Simulation summary

Compound & Space group & Method & Result \\
\hline
tetragonal AuNb & P4/mmm & DFT (r2SCAN) & gold electric field gradient (Vzz) -17.4 ×10²¹ V/m²; Au-site field-gradient asymmetry parameter 0.00 \\
orthorhombic Al2InPt2PdZr3 & Amm2 & DFT (r2SCAN) & platinum electric field gradient (Vzz) 27.9 ×10²¹ V/m²; Pt-site field-gradient asymmetry parameter 0.41 \\
orthorhombic Au10Pt2Ca & Fmmm & DFT (r2SCAN) & platinum electric field gradient (Vzz) -17.3 ×10²¹ V/m²; Pt-site field-gradient asymmetry parameter 0.33 \\
monoclinic IrLa2SrO6 & P21/c & DFT (r2SCAN) & iridium electric field gradient (Vzz) -32.1 ×10²¹ V/m²; Ir-site field-gradient asymmetry parameter 0.28; abs(CQ) for Ir 634 MHz; maximum iridium nuclear quadrupole resonance (NQR) frequency 321 MHz \\
orthorhombic SnAu2CaS4 & I222 & r2SCAN+rVV10 & gold electric field gradient (Vzz) -49.7 ×10²¹ V/m²; Au-site field-gradient asymmetry parameter 0.04 \\
tetragonal Mg5La4 & I4/mmm & DFT (r2SCAN) & lanthanum electric field gradient (Vzz) -1.84 ×10²¹ V/m²; La-site field-gradient asymmetry parameter 0.73; abs(CQ) for La 9.18 MHz; maximum lanthanum nuclear quadrupole resonance (NQR) frequency 1.86 MHz \\
Na4InIr3S8 & R-3m & DFT (r2SCAN) & iridium electric field gradient (Vzz) 10.3 ×10²¹ V/m²; Ir-site field-gradient asymmetry parameter 0.15 \\
monoclinic AuRb3Te & P21/m & r2SCAN+rVV10 & gold electric field gradient (Vzz) -24.3 ×10²¹ V/m²; Au-site field-gradient asymmetry parameter 0.83; abs(CQ) for Au 321 MHz; maximum gold nuclear quadrupole resonance (NQR) frequency 178 MHz \\
orthorhombic In5Au2Sr & Immm & DFT (r2SCAN) & gold electric field gradient (Vzz) -7.85 ×10²¹ V/m²; Au-site field-gradient asymmetry parameter 0.71 \\
NbAu2 & P6/mmm & DFT (r2SCAN) & gold electric field gradient (Vzz) 11.6 ×10²¹ V/m²; Au-site field-gradient asymmetry parameter 0.00 \\
orthorhombic PtPdSr6 & Amm2 & r2SCAN+rVV10 & platinum electric field gradient (Vzz) -11.7 ×10²¹ V/m²; Pt-site field-gradient asymmetry parameter 0.88 \\
rhombohedral Au6Pd12Zr & R-3 & DFT (r2SCAN) & gold electric field gradient (Vzz) 1.53 ×10²¹ V/m²; Au-site field-gradient asymmetry parameter 0.98 \\
rhombohedral AlPtCaBa & R3m & r2SCAN+rVV10 & calcium electric field gradient (Vzz) 0.30 ×10²¹ V/m² \\
SrCa3Cu & Pm-3m & DFT (r2SCAN) & calcium electric field gradient (Vzz) -3.58 ×10²¹ V/m²; abs(CQ) for Ca 3.54 MHz; maximum calcium nuclear quadrupole resonance (NQR) frequency 0.758 MHz \\
tetragonal IrNi2Hf & P4/mmm & DFT (r2SCAN) & iridium electric field gradient (Vzz) -12.9 ×10²¹ V/m²; Ir-site field-gradient asymmetry parameter 0.00; abs(CQ) for Ir 255 MHz; maximum iridium nuclear quadrupole resonance (NQR) frequency 128 MHz \\
Ba6RhAu2 & P21/c & DFT (r2SCAN) & gold electric field gradient (Vzz) -8.14 ×10²¹ V/m²; Au-site field-gradient asymmetry parameter 0.35; abs(CQ) for Au 108 MHz; maximum gold nuclear quadrupole resonance (NQR) frequency 54.9 MHz \\